Calculated properties

Calculations on gas-phase PH3 activation by RhCl3 through oxidative addition to yield RhH(PH2)Cl3 with ωB97M-V//ωB97X-D3(BJ) (remark: this method missed its lab check on transition metals' reaction enthalpies; a ground state's spin is unsure; a species has a lower, rearranged form; the bond is only partly broken in the product) yield a 298 K reaction enthalpy of -25.5 kJ/mol, a ΔrG(100 °C, 1 bar) of 29.0 kJ/mol, a ΔrG(200 °C, 1 bar) of 43.7 kJ/mol, a ΔrG(300 °C, 1 bar) of 58.2 kJ/mol and a ΔrG(400 °C, 1 bar) of 72.5 kJ/mol. Calculations on the gas-phase abstraction Ru(CH2CHCHCH2)(PhEt) + NH2 → Ru(cyclo[C(CHCH3)CHCHCHCHCH])(CH2CHCHCH2) + NH3 (PhEt: ethylbenzene) with ωB97M-V//ωB97X-D3(BJ) (remark: this method missed its lab check on transition metals' reaction enthalpies) yield a 298 K reaction enthalpy of -69.7 kJ/mol, a ΔrG(100 °C, 1 bar) of -71.3 kJ/mol, a ΔrG(200 °C, 1 bar) of -72.0 kJ/mol, a ΔrG(300 °C, 1 bar) of -72.8 kJ/mol and a ΔrG(400 °C, 1 bar) of -73.7 kJ/mol. With PBE0-D3(BJ)//ωB97X-D3(BJ), we obtain for Si(OCH3)4 + GeH4 → SiH(OCH3)3 + GeH3OCH3 (gas-phase ligand exchange) (remark: not checked against measurements) a 298 K reaction enthalpy of 99.5 kJ/mol. Calculations on YCl3 + SiH2I2 → YCl2I + SiH2ClI (gas-phase ligand exchange) with r²SCAN-D4//ωB97X-D3(BJ) (remark: not checked against measurements) yield a 298 K reaction enthalpy of -4.8 kJ/mol. Calculations on the gas-phase ligand exchange Ti(CH3)Cl3 + SiCl4 → TiCl4 + SiCl3CH3 with PBE0-D3(BJ)//ωB97X-D3(BJ) (remark: not checked against measurements) yield a 298 K reaction enthalpy of -88.3 kJ/mol. With CCSD(T)//ωB97X-D3(BJ), we obtain for the protonolysis reaction In(CH3)3(g) + CH3SH(g) → In(CH3S)(CH3)2(g) + CH4(g) a 298 K reaction enthalpy of -116.3 kJ/mol. With CCSD(T)//ωB97X-D3(BJ), we obtain for the protonolysis reaction W(NH2)3Br2(g) + NH3(g) → W(NH2)4Br(g) + HBr(g) (remark: the same calculation in ωB97M-V missed its lab check on transition metals' reaction enthalpies; strong spin-orbit coupling is left out) a 298 K reaction enthalpy of 65.1 kJ/mol. Calculations on gas-phase CH3OH activation by MoI4 through oxidative addition to yield MoH(CH3O)I4 with ωB97M-V//ωB97X-D3(BJ) (remark: this method missed its lab check on transition metals' reaction enthalpies) yield a 298 K reaction enthalpy of 87.9 kJ/mol, a ΔrG(100 °C, 1 bar) of 145.3 kJ/mol, a ΔrG(200 °C, 1 bar) of 161.1 kJ/mol, a ΔrG(300 °C, 1 bar) of 176.7 kJ/mol and a ΔrG(400 °C, 1 bar) of 192.2 kJ/mol.